DFT results

Compound, Space group, Method, Remark, net magnetization [μB per atom]
Mo6AgS8 Chevrel phase, -, r²SCAN+rVV10, -, 0.00
TcTaHf, "I4mm, No. 107", r2SCAN meta-GGA, -, 0.00
TaCuS2, "P6_3/mmc, No. 194", r2SCAN meta-GGA, -, 0.00
YLuS2, "R-3m, No. 166", r2SCAN meta-GGA, -, 0.00
ordered Ga0.5Al0.5Cl2, "I-42m, No. 121", r²SCAN+D4, -, 0.00
Be4LaCaC4, "P4/mmm, No. 123", r2SCAN meta-GGA, -, 0.00
Y2CaC6, "C2/m, No. 12", r2SCAN meta-GGA, -, 0.00
SnMgBaK3, "Cmcm, No. 63", r2SCAN meta-GGA, -, 0.00
Ta3ScC4, "Pm-3m, No. 221", r2SCAN meta-GGA, -, 0.00
TlTeO2F, Cm, r²SCAN+rVV10, -, 0.00
AlTiO3, R32, r2SCAN meta-GGA, the magnetic order is undecided, 0.00
PdPb, P63/mmc, r2SCAN meta-GGA, -, 0.00